compound & symmetry & functional & remark & mixing energy relative to Ti$_{2}$Ni$_{3}$ and Ti$_{2}$Pd$_{3}$ in the C2/m structure [meV atom⁻¹] \\
\hline
Ti$_{2}$Ni$_{2}$Pd & C2/m, No. 12 & AM05 & doubtful: it includes the strain energy of another functional's geometry & 23.33 \\